First-principles data

[r2SCAN+rVV10] PbInSnTe3 (space group P3m1): density = 7.19 g/cm³, cohesive energy = 3.15 eV atom⁻¹, density of states at the Fermi energy = 0.378 per eV per atom
[DFT-HSE06] hexagonal LiZnSb (space group P63mc): computed minimum vertical gap between the valence and conduction bands = 0.94 eV, density = 5.26 g/cm³, decomposition energy (negative if stable) = -47 meV per atom; vs measured: density = 5.222 g/cm³ (GaGeLi type)
[DFT-HSE06] Na2S2O5 (space group P21/m): computed minimum vertical gap between the valence and conduction bands = 4.76 eV
[DFT-r2SCAN] MnFe2H (space group Cm): volume = 9.9 Å3/atom
[DFT-HSE06] BiI2Br (space group Pnma): computed minimum vertical gap between the valence and conduction bands = 2.41 eV
[DFT-r2SCAN] SnF3 (space group I4/mmm): formation energy from the elements = -2.48 eV atom⁻¹
[DFT-r2SCAN] HfWSi (space group F-43m): spectral bandwidth of optical hyperbolicity = 0.00 eV, C* = 14, lightness index L* = 85, a* (CIE 1976 L*a*b*) = 1, yellowness (b*) = 14, lowest of the three principal plasma energies = 3.15 eV
[DFT-r2SCAN] Ca3La2Ge3 (space group P63/mcm): total magnetic moment per atom = 0.00 μ_B/atom
[DFT-r2SCAN] Mg2Pt2Al5B (space group P4/mbm): density = 6.09 g/cm³, decomposition energy (negative if stable) = 318 meV per atom, cohesive energy = 4.22 eV atom⁻¹, density of states at the Fermi energy = 0.28 per eV per atom
[r2SCAN+rVV10] PbGe5Te6 (space group Cm): formation energy from the elements = -0.10 eV atom⁻¹
[r2SCAN+rVV10] CsGeCl3 (space group Cmc21): total magnetic moment per atom = 0.00 μ_B/atom
[r2SCAN+rVV10] SCl2 (space group Aea2): total magnetic moment per atom = 0.00 μ_B/atom